Compound & System & Theory & Remark & Quadrupole coupling C_Q of ¹⁷O [MHz] \\
\hline
low-density amorphous InGaZnO4 (5.53 g/cm³) & O atom (bonded to 2 In and 2 Zn at 2.05 to 2.14 Å), undefected host, quenched structure no. 6 & HSE06 on r2SCAN geometries & such values missed their lab check; a learned potential made the glass & -3.42 \\